Calculated properties

HSE06 run on Ba₂LaZrO₆ [C2/m, No. 12], neutral vacant Ba site, 30-atom cell (remark: doubtful: the cells may differ in a second way, such as a distortion that only some of them made, so their differences needn't come from the stated change) finished: DOS near EF (about ±0.4 eV) = 0.637 states/eV per atom
PBEsol run on alpha-silver aluminate, As substitutional on O, 1 in 14 finished: net magnetic moment of the simulation cell (spin only) = 1 μB, highest spin magnetic moment among all atomic sites = 0.290 μB
r2SCAN+D3(BJ) run on Ca₃CuIn₃Si₂(101̄0) surface [P6̄2m, No. 189], 12.5 Å film (remark: doubtful: it includes the strain energy of another functional's geometry) finished: specific surface energy = 1.09 J/m²
PBEsol run on TiFeH [Pmma, No. 51] finished: bulk modulus = 202 GPa